Simulation summary

With HSE06 ΔSCF on r²SCAN geometries, we obtain for the Hf_Ti defect in tetragonal TiSrO₃ (charge 0, atom: Sr with 12 O at 2.63 to 2.95 Å, 3.4 Å from the defect) (remark: such values missed their lab check, which had only other elements) a ΔE_B(Sr 3d) relative to the perfect crystal of 0.05 eV.